We ran DFT-r2SCAN on Fe8MoW3 (#156) and found that its G-modulus is 117 GPa, its Young's modulus is 297 GPa, its negative ratio of transverse to axial strain is 0.27, its crystallographic density D_x is 11.7 g/cc, its modulus of hydrostatic compression is 220 GPa and its universal elastic anisotropy index is 0.04. We ran DFT-r2SCAN on ZnMgSr4 (#123) and found that its G-modulus is 12.2 GPa, its Young's modulus is 29.6 GPa, its negative ratio of transverse to axial strain is 0.22, its crystallographic density D_x is 3.02 g/cc, its modulus of hydrostatic compression is 17.5 GPa and its universal elastic anisotropy index is 0.10. We ran r²SCAN+U on WScCa2O6 (#14) and found that its G-modulus is 82.7 GPa, its Young's modulus is 212 GPa, its negative ratio of transverse to axial strain is 0.28, its crystallographic density D_x is 5.56 g/cc, its modulus of hydrostatic compression is 164 GPa and its universal elastic anisotropy index is 0.16. We ran DFT-r2SCAN on ZnIr2Sc4 (#166) and found that its G-modulus is 35.2 GPa, its Young's modulus is 96.0 GPa, its negative ratio of transverse to axial strain is 0.36, its crystallographic density D_x is 7.87 g/cc, its modulus of hydrostatic compression is 118 GPa and its universal elastic anisotropy index is 0.55. We ran DFT-r2SCAN on Ga3Zr4 (#191) and found that its G-modulus is 88.7 GPa, its Young's modulus is 212 GPa, its negative ratio of transverse to axial strain is 0.20, its crystallographic density D_x is 7.12 g/cc, its modulus of hydrostatic compression is 116 GPa and its universal elastic anisotropy index is 0.02. When InSbS3 (Pnma) is calculated with r²SCAN+rVV10, the G-modulus is 19.3 GPa, the Young's modulus is 49.1 GPa, the negative ratio of transverse to axial strain is 0.27, the crystallographic density D_x is 4.67 g/cc, the modulus of hydrostatic compression is 33.5 GPa and the universal elastic anisotropy index is 0.92. We ran DFT-r2SCAN on PtRu4Zr5 (#123) and found that its G-modulus is 56.5 GPa, its Young's modulus is 154 GPa, its negative ratio of transverse to axial strain is 0.36, its crystallographic density D_x is 9.97 g/cc, its modulus of hydrostatic compression is 187 GPa and its universal elastic anisotropy index is 1.0. When Mg10LaCa (#47) is calculated with DFT-r2SCAN, the G-modulus is 26.2 GPa, the Young's modulus is 63.2 GPa, the negative ratio of transverse to axial strain is 0.21, the crystallographic density D_x is 2.21 g/cc, the modulus of hydrostatic compression is 35.8 GPa and the universal elastic anisotropy index is 0.12.